Computed values

4H-SiC with SiO2 films on its polar faces (model 4), C dangling bond (backed by three Si, a C adatom on the hollow site) (charge +1; 0.3 Å into the amorphous SiO2 from the interface at the Si face (0001) of 4H-SiC; nearest its centre are C at 0.0 Å, Si at 2.0 Å and Si at 2.0 Å) in a stack; PBEsol on HSE06 geometries (remark: atoms' shifts narrowly missed their lab check; one small model of the interface); initial-state C 1s BE with the defect minus that without it, for one atom 0.0 Å from the defect center: 2.65 eV; defect-induced Si 2p core-level binding energy shift (initial-state approximation, mean of 3 atoms at 2.0 Å from the defect centre): 0.76 eV; defect-induced C 1s core-level binding energy shift (initial-state approximation, mean of 3 atoms at 2.6 Å from the defect centre): 1.00 eV; initial-state O 1s BE with the defect minus that without it, for one atom 3.2 Å from the defect center: 0.43 eV; initial-state O 1s BE with the defect minus that without it, for one atom 3.3 Å from the defect center: 0.31 eV; defect-induced O 1s XPS binding energy shift in the initial-state approximation for the one atom of the lower-valued of 2 types located 3.6 Å from the center of the defect: 0.18 eV